Calculated properties

DFT-r2SCAN gives tetragonal TaTiW3 (space group #107) a ρ_calc of 15.95 g/cm3, an average nearest-neighbour interatomic distance of 2.733 Å, an a of 3.192 Å, a unit-cell parameter c of 15.95 Å and an average of the 8 shortest interatomic distances from the Ti site of 2.772 Å.
optB88-vdW predicts that rhombohedral IrNaS2 (space group #166) has a formation energy of -0.85 eV/atom.
MACE-MPA-0+D3(BJ) (machine-learned potential) gives Mo3S3Se2Te (space group Cm) (+1.5% biaxial strain in the (001) plane) a lowest optical phonon frequency at Γ (imaginary shown as negative) of 90.86 cm^-1.
DFT-HSE06 gives monoclinic GaInPSb (space group #9) a maximum zone-centre vibrational frequency of the computational cell of 348.3 cm^-1 and a mixing energy relative to In2PSb and Ga2PSb in the I-42d structure of 8.122 meV atom⁻¹.
DFT-HSE06 predicts that cubic As3BiTl4 (space group #215) has a K_0 of 42 GPa.
DFT-HSE06 predicts that monoclinic Cu2GaSr (space group #12) (remark: without LO-TO splitting) has a highest optical phonon frequency at Γ of 211 cm^-1.
r2SCAN+D3(BJ)-ATM predicts that rhombohedral AgC4K3N4 (space group #161) has a lowest optical phonon frequency at Γ (imaginary shown as negative) of 43.30 cm^-1, a relative permittivity ε_r (electronic contribution, averaged over directions) of 2.432, a directionally averaged long-wavelength refractive index of 1.560 and an optical birefringence (extraordinary minus ordinary) of -0.012.
DFT-HSE06 gives tetragonal Au2Cu2Sn (space group #107) a calculated energy band gap of 0.00 eV.
DFT-PBEsol predicts that rhombohedral Bi3Ga5PSb (space group #160) has an average volume per atom of 28.6 Å3/atom.
DFT-r2SCAN predicts that Na2YBiO4 (space group P2/m) (at 2.5 GPa) has an average volume per atom of 14.0 Å3/atom.
HSE03 predicts that Ti3PtZn2 (space group P4mm) has a DOS within ~0.2 eV of E_F of 0.412 states/eV per atom.
rVV10 gives tetragonal La2OS2 (space group #129) (remark: doubtful: the cell is unstable against strain in DFT) an elastic constant C11 of 126.5 GPa, an elastic constant C12 of 45.37 GPa, an elastic constant C13 of 40.13 GPa, an elastic constant C33 of 92.90 GPa and an elastic constant C44 of -7.77 GPa.